optB88-vdW run on Y2La4Pd3Pt3 (space group I4/mmm), lattice parameters set to Ca2La4Pd3Pt3 values finished: density of states within about 0.4 eV of the Fermi level = 0.802 states/eV per atom
r2SCAN run on Si4GeC3 (space group P-43m) finished: density of states within about 0.2 eV of the Fermi level = 0.112 states/eV per atom
LDA run on P2SSe2 (space group R-3m), on the lattice of As2SSe2 finished: density of states within about 0.2 eV of the Fermi level = 0.103 states/eV per atom
PET-OMAD-S (machine-learned potential) run on Al5NP3As (space group Imm2) (remark: without LO-TO splitting) finished: top optical phonon = 514 cm⁻¹
PBEsol run on Nb3Mo3CuAl (space group R3) finished: elastic constant C33 = 295.9 GPa, elastic constant C44 = 105.0 GPa, Poisson's ratio (Hill average) = 0.323, longitudinal speed of sound in a polycrystal = 6.039 km/s, transverse speed of sound in a polycrystal = 3.090 km/s, elastic Debye temperature = 412.7 K
r2SCAN run on Sr2SSe (space group P4/mmm) (remark: without LO-TO splitting) finished: top optical phonon = 183 cm⁻¹
LDA run on MnBiSbO6 (space group P312) finished: net moment = 0.3 μB per atom
HSE06 run on Hf2CB (space group P4/nmm) finished: energy of formation = -0.7 eV per atom
WC run on zinc-blende GaAs finished: theoretical band gap = 0.3 eV [experiment: band gap = 1.43 eV (sphalerite, at Γ)]
PBEsol run on RbSnScF6 (space group P1) finished: hole mass (harmonic mean over directions) = 2.884 m_e, shear modulus (Hill average) = 7.97 GPa, Young's modulus (Hill average) = 20.13 GPa, Poisson's ratio (Hill average) = 0.263, longitudinal speed of sound in a polycrystal = 2.548 km/s
AM05 run on ScHf4Ti (space group Amm2) (remark: doubtful: it includes the strain energy of another functional's geometry) finished: energy of formation = 0.0 eV per atom
PET-OMAD-S (machine-learned potential) run on BaTa2O6 (space group P-31m) finished: shear modulus (Hill average) = 42.78 GPa, Young's modulus (Hill average) = 111.7 GPa, elastic constant C11 = 208.7 GPa, elastic constant C12 = 112.9 GPa, elastic constant C13 = 46.30 GPa, elastic constant C33 = 110.3 GPa